Simulation summary

MgTi<sub>2</sub>O<sub>10</sub>P<sub>2</sub> (space group P2<sub>1</sub>/c, no. 14) / r²SCAN+rVV10 / magnetic moment per atom: 0.00 Bohr magnetons per atom
Rb-Li-Bi compound Rb<sub>4</sub>Li<sub>8</sub>Bi<sub>3</sub> (space group P-3m1, no. 164) / r²SCAN+rVV10 / magnetic moment per atom: 0.00 Bohr magnetons per atom
Sc<sub>5</sub>O<sub>4</sub>N<sub>2</sub> (space group Cmcm, no. 63) / r²SCAN / magnetic moment per atom: 0.00 Bohr magnetons per atom
lithium aluminum carbide (LiAlC) (space group Pnma, no. 62) / r²SCAN+rVV10 / magnetic moment per atom: 0.00 Bohr magnetons per atom
Au2TeO6 (space group P21/c) / r²SCAN+D4 / magnetic moment per atom: 0.00 Bohr magnetons per atom
calcium manganese iron oxide (CaMnFeO<sub>4</sub>) (space group Pnma, no. 62) / r²SCAN+U / magnetic moment per atom: 0.14 Bohr magnetons per atom
Bi2CoO4 (space group P-421c) / r²SCAN+U / magnetic moment per atom: 0.00 Bohr magnetons per atom
ThMgSbN (space group P63mc) / r²SCAN / magnetic moment per atom: 0.00 Bohr magnetons per atom
niobium oxide (Nb<sub>2</sub>O) (space group P-31m, no. 162) / r²SCAN / magnetic moment per atom: 0.00 Bohr magnetons per atom
NH<sub>4</sub>Mo<sub>6</sub>S<sub>12</sub>·3NH<sub>3</sub> (space group Pc, no. 7) / r²SCAN+rVV10 / magnetic moment per atom: 0.00 Bohr magnetons per atom
cerium thorium oxide (CeThO<sub>4</sub>) (space group R-3m, no. 166) / HSE06 / magnetic moment per atom: 0.00 Bohr magnetons per atom
Sc<sub>8</sub>MgSiS<sub>10</sub> (space group C2/m, no. 12) / r²SCAN / magnetic moment per atom: 0.00 Bohr magnetons per atom
Ba4Pm2Cu5TaO14 (space group P4/mbm) / r²SCAN (remark: 4f moments left out) / magnetic moment per atom: 0.00 Bohr magnetons per atom
scandium iridium oxide (Sc<sub>2</sub>IrO<sub>6</sub>) (space group P4<sub>2</sub>/mnm, no. 136) / r²SCAN / magnetic moment per atom: 0.00 Bohr magnetons per atom
MnFeTi2O6 (space group P1) / r²SCAN+U / magnetic moment per atom: 0.00 Bohr magnetons per atom
cesium hafnium phosphide (CsHf<sub>2</sub>P<sub>3</sub>) (space group P-3m1, no. 164) / r²SCAN+rVV10 / magnetic moment per atom: 0.00 Bohr magnetons per atom
Ru-Zn compound RuZn (space group R-3m, no. 166) / r²SCAN / magnetic moment per atom: 0.00 Bohr magnetons per atom
ThHfN2Te (space group I-4m2) / r²SCAN / magnetic moment per atom: 0.00 Bohr magnetons per atom
Zr-Os compound ZrOs<sub>2</sub> (space group P6<sub>3</sub>/mmc, no. 194) / r²SCAN / magnetic moment per atom: 0.00 Bohr magnetons per atom
CsNi2SiAsO7 (space group R-3) / r²SCAN+U+rVV10 / magnetic moment per atom: 0.00 Bohr magnetons per atom
NiZrTe (space group P4/nmm) / r²SCAN / magnetic moment per atom: 0.00 Bohr magnetons per atom
MgTlAs (space group R-3m) / rev-vdW-DF2 / magnetic moment per atom: 0.00 Bohr magnetons per atom
Co<sub>7</sub>Li<sub>16</sub>Cs<sub>16</sub>BO<sub>32</sub> (space group P1, no. 1) / HSE06 (remark: the magnetic order is undecided) / magnetic moment per atom: 0.08 Bohr magnetons per atom
TiGeSe<sub>3</sub> (space group Fddd, no. 70) / r²SCAN+rVV10 / magnetic moment per atom: 0.00 Bohr magnetons per atom